Calculated properties

1. distorted cubic TaN(100) without adsorbates, surface Ta atom (bonded to 5 N, and to S of the adsorbate; 0.6 Å below the adsorbate-free surface's top heavy atom) beside intact adsorbed BuSH, surface coverage 0.65 nm⁻²: RPBE ΔSCF on r²SCAN+rVV10 geometries (remark: its lab check passed, but had no case like this; the thin slab distorts; the surface is metastable, as it has a lower form; the slab is probably too thin, so it may be 0.4 eV off; its calibration, in a metal, may not carry over) Ta 4f7/2 BE (vs. EF, one-point calibration to experiment) 23.70 eV